Computed values

formula; functional; remark; result
ZIF-type Mg MOF with linker position 2 occupied by Br and both 4 and 5 by N; our DFT code (rVV10); -; "RI 1.287; static dielectric constant (k value) 3.13; D_calc 1.16 g/cm³"
WS2:Nb ([Nb] = 10^20.7 cm⁻³, growth temperature 1100 °C, anion share 1); VASP (PBEsol with hybrid band edges); an upper limit; log₁₀ of the concentration of compensating charges in cm⁻³ 12